Calculated properties

[RPBE + harmonic transition-state theory on rescaled r2SCAN geometries and vibrations] hafnium diboride (P6/mmm), interstitial F (F_i) diffusion, fastest diffusion direction, in the (001) plane, p(HF) = p(H2) = 1 bar, assuming a dilute solution and no compound formation (remark: not checked against measurements): log₁₀ of the permeability Φ (atoms m⁻¹ s⁻¹) at 100 °C = -84.4, log₁₀ of the permeability Φ (atoms m⁻¹ s⁻¹) at 400 °C = -38.9, log₁₀ of the permeability Φ (atoms m⁻¹ s⁻¹) at 800 °C = -17.7
[r2SCAN+rVV10 + harmonic transition-state theory on rescaled r2SCAN geometries and vibrations] dinickel silicide (Pnma), interstitial B (B_i) diffusion, B2H6/H2 atmosphere with 1 bar of each gas, along the fastest direction [010], extrapolated from the dilute regime assuming no compound forms (remark: not checked against measurements; reaching this path from the most stable site may cost more): log₁₀ of the permeability Φ (atoms m⁻¹ s⁻¹) at 100 °C = -7.2, log₁₀ of the permeability Φ (atoms m⁻¹ s⁻¹) at 400 °C = 8.1, log₁₀ of the permeability Φ (atoms m⁻¹ s⁻¹) at 800 °C = 15.4
[PBEsol + harmonic transition-state theory on rescaled r2SCAN geometries and vibrations] RhSi (Pnma), S migration by the interstitial mechanism, on the way S takes a site of Si and pushes that atom out, in the fastest direction, along [010], under 1 bar each of H2S and H2, as if the solution stayed dilute and no compound formed (remark: not checked against measurements): log₁₀ of the permeability Φ (atoms m⁻¹ s⁻¹) at 100 °C = -47.5, log₁₀ of the permeability Φ (atoms m⁻¹ s⁻¹) at 400 °C = -17.5, log₁₀ of the permeability Φ (atoms m⁻¹ s⁻¹) at 800 °C = -3.5
[r2SCAN+rVV10 + harmonic transition-state theory on rescaled r2SCAN geometries and vibrations] NbSi2 (P6222), B migration by the interstitial mechanism, in the fastest direction, within the (001) plane, under 1 bar each of B2H6 and H2, as if the solution stayed dilute and no compound formed (remark: not checked against measurements; beyond the dilute limit, so only a formal value): log₁₀ of the permeability Φ (atoms m⁻¹ s⁻¹) at 400 °C = 5.2, log₁₀ of the permeability Φ (atoms m⁻¹ s⁻¹) at 800 °C = 13.7
[PBEsol + harmonic transition-state theory on rescaled r2SCAN geometries and vibrations] ruthenia (P42/mnm), interstitial Ar (Ar_i) diffusion, [001] direction (fastest transport), Ar partial pressure 1 bar, extrapolated from infinite dilution, compounds not considered (remark: not checked against measurements; run without spin, though r2SCAN would give the crystal moments; the small cell strains the interstitial, raising its energy; reaching this path from the most stable site may cost more): log₁₀ of the permeability Φ (atoms m⁻¹ s⁻¹) at 100 °C = -104.5, log₁₀ of the permeability Φ (atoms m⁻¹ s⁻¹) at 400 °C = -51.5, log₁₀ of the permeability Φ (atoms m⁻¹ s⁻¹) at 800 °C = -27.0
[RPBE + harmonic transition-state theory on rescaled r2SCAN geometries and vibrations] tantalum disilicide (P6222), interstitial C (C_i) diffusion, CH4/H2 atmosphere with 1 bar of each gas, along the fastest direction [001], extrapolated from the dilute regime assuming no compound forms (remark: not checked against measurements): log₁₀ of the permeability Φ (atoms m⁻¹ s⁻¹) at 100 °C = -40.3, log₁₀ of the permeability Φ (atoms m⁻¹ s⁻¹) at 400 °C = -9.9, log₁₀ of the permeability Φ (atoms m⁻¹ s⁻¹) at 800 °C = 4.4
[r2SCAN+rVV10 + harmonic transition-state theory on rescaled r2SCAN geometries and vibrations] iridium(IV) oxide (P42/mnm), interstitial B (B_i) diffusion, B2H6/H2 atmosphere with 1 bar of each gas, along the fastest direction [001], extrapolated from the dilute regime assuming no compound forms (remark: not checked against measurements; beyond the dilute limit, so only a formal value): log₁₀ of the permeability Φ (atoms m⁻¹ s⁻¹) at 100 °C = 15.7, log₁₀ of the permeability Φ (atoms m⁻¹ s⁻¹) at 400 °C = 21.0, log₁₀ of the permeability Φ (atoms m⁻¹ s⁻¹) at 800 °C = 23.6
[r2SCAN + harmonic transition-state theory] niobium subnitride (P-31m), interstitial O (O_i) diffusion, fastest diffusion direction, in the (001) plane, p(H2O) = p(H2) = 1 bar, assuming a dilute solution and no compound formation (remark: not checked against measurements; beyond the dilute limit, so only a formal value): log₁₀ of the permeability Φ (atoms m⁻¹ s⁻¹) at 100 °C = 2.1, log₁₀ of the permeability Φ (atoms m⁻¹ s⁻¹) at 400 °C = 10.1, log₁₀ of the permeability Φ (atoms m⁻¹ s⁻¹) at 800 °C = 14.0
[RPBE + harmonic transition-state theory on rescaled r2SCAN geometries and vibrations] tungsten monocarbide (P-6m2), interstitial O (O_i) diffusion, direction of maximum diffusivity, only weakly anisotropic, in 1 bar H2O + 1 bar H2, extrapolated from the dilute limit ignoring compound formation (remark: not checked against measurements; a lower path may have been missed): log₁₀ of the permeability Φ (atoms m⁻¹ s⁻¹) at 100 °C = -80.0, log₁₀ of the permeability Φ (atoms m⁻¹ s⁻¹) at 400 °C = -35.1, log₁₀ of the permeability Φ (atoms m⁻¹ s⁻¹) at 800 °C = -14.2
[r2SCAN + harmonic transition-state theory] Ti2N (P42/mnm), Br migration by the interstitial mechanism, in the fastest direction, along [001], under 1 bar of Br2, as if the solution stayed dilute and no compound formed (remark: not checked against measurements; the small cell strains the saddle, raising its energy; one saddle of the network is mostly a move of host atoms, with an assumed prefactor; rough, as the barrier is comparable to kT): log₁₀ of the permeability Φ (atoms m⁻¹ s⁻¹) at 100 °C = -37.2, log₁₀ of the permeability Φ (atoms m⁻¹ s⁻¹) at 400 °C = -13.2, log₁₀ of the permeability Φ (atoms m⁻¹ s⁻¹) at 800 °C = -2.0
[RPBE + harmonic transition-state theory on rescaled r2SCAN geometries and vibrations] molybdenum mononitride (Pnma), interstitial O (O_i) diffusion, O on the N site with that atom kicked out in the ground state, along the fastest diffusion direction, [010], H2O and H2 at 1 bar each, assuming a dilute solution and no compound formation (remark: not checked against measurements; the defect's cell may have distorted, which slightly raises its energy; the lowest interstitial has a host atom off its site, which may take a high barrier to reach; in the undisturbed crystal it would dissolve less, bind to vacancies much more strongly and perhaps move faster; the small cell strains the saddle, raising its energy; one saddle of the network is mostly a move of host atoms, with an assumed prefactor; one hop wasn't confirmed by a DFT saddle, so a barrier may be higher; a lower path may have been missed; reaching this path from the most stable site may cost more): log₁₀ of the permeability Φ (atoms m⁻¹ s⁻¹) at 100 °C = -59.2, log₁₀ of the permeability Φ (atoms m⁻¹ s⁻¹) at 400 °C = -24.0, log₁₀ of the permeability Φ (atoms m⁻¹ s⁻¹) at 800 °C = -7.5
[r2SCAN + harmonic transition-state theory] Al3Ru2 (I4/mmm), interstitial S (S_i) diffusion, fastest diffusion direction, in the (001) plane, p(H2S) = p(H2) = 1 bar, assuming a dilute solution and no compound formation (remark: not checked against measurements): log₁₀ of the permeability Φ (atoms m⁻¹ s⁻¹) at 100 °C = -45.8, log₁₀ of the permeability Φ (atoms m⁻¹ s⁻¹) at 400 °C = -16.9, log₁₀ of the permeability Φ (atoms m⁻¹ s⁻¹) at 800 °C = -3.3